DFT results

Task: estimate the HSE result for the (100) surface of Cs2TeCl4Br2 [I4/mmm] (11.3 Å film).
Answer: γ_surf 0.07 J/m2

Task: estimate the HISS result for a (100)-oriented film of Pt4Rh4Ru (about 8 Å thick (on the ordered crystal's own axes)).
Answer: near-Fermi-level density of states (DOS, window half-width ≈ 0.2 eV) 0.741 states/eV per atom